| Compound | Theory | Newly formed Cu–Br bond distance in product 1 [Å] | Mayer bond index for the Cu-Br bond formed in the first product | net atomic charge of Cu in the first product by Hirshfeld partitioning [e] | Length of the new hydrogen–chlorine bond in the second reaction product [Å] | Mayer's bond order for the new hydrogen-chlorine bond in the second-listed product |
|---|---|---|---|---|---|---|
| the gas-phase protolysis CuCl + HBr → CuBr + HCl | ωB97X-D3(BJ) | 2.21 | 0.95 | 0.40 | 1.28 | 0.99 |